| Crystal | Symmetry | System | Functional | Remark | Result |
|---|---|---|---|---|---|
| titanium monoaluminide (TiAl) | P4/mmm | CuAu-type (L1_0), uniaxial-stress compression along [001] | DFT-r2SCAN | - | deformation energy (0.8% compressive strain) 0.4 meV/atom; deformation energy (2% compressive strain) 2.5 meV/atom; deformation energy (4% compressive strain) 9.7 meV/atom; deformation energy (6% compressive strain) 20.5 meV/atom; deformation energy (8% compressive strain) 34.8 meV/atom; deformation energy (10% compressive strain) 52.6 meV/atom |
| vanadium trialuminide (VAl3) | I4/mmm | D0₂₂-type, [110] shear on (001), only the resolved shear stress nonzero | DFT-r2SCAN | run without spin, though a magnetic state lies lower at the highest stress | energy increase ΔE relative to the unsheared crystal at 1.4% shear strain 1.0 meV/atom; energy increase ΔE relative to the unsheared crystal at 3.5% shear strain 6.4 meV/atom; energy increase ΔE relative to the unsheared crystal at 7% shear strain 25.2 meV/atom; energy increase ΔE relative to the unsheared crystal at 10.5% shear strain 55.8 meV/atom; energy increase ΔE relative to the unsheared crystal at 14% shear strain 97.0 meV/atom; energy increase ΔE relative to the unsheared crystal at 17.5% shear strain 147.0 meV/atom |
| Cu | Fm-3m | ordered alloy with Zr on 1 of 16 Cu sites, neutral Cu15Zr cell of symmetry Fmmm, in tension along [110], other stresses relaxed | DFT-r2SCAN | - | stored elastic energy at 1% elongation 0.4 meV/atom; stored elastic energy at 2.5% elongation 2.4 meV/atom; stored elastic energy at 3.8% elongation 4.9 meV/atom; stored elastic energy at 4.4% elongation 6.3 meV/atom; stored elastic energy at 5% elongation 7.8 meV/atom; stored elastic energy at 6.2% elongation 10.6 meV/atom |
| gallium monophosphide (GaP) | F-43m | sheared along [-1-12] on (111), cell otherwise free to relax | DFT-r2SCAN | - | energy increase ΔE relative to the unsheared crystal at 1.4% shear strain 0.6 meV/atom; energy increase ΔE relative to the unsheared crystal at 3.5% shear strain 3.8 meV/atom; energy increase ΔE relative to the unsheared crystal at 7% shear strain 15.7 meV/atom; energy increase ΔE relative to the unsheared crystal at 10.5% shear strain 36.1 meV/atom; energy increase ΔE relative to the unsheared crystal at 14% shear strain 65.6 meV/atom; energy increase ΔE relative to the unsheared crystal at 17.5% shear strain 104.1 meV/atom |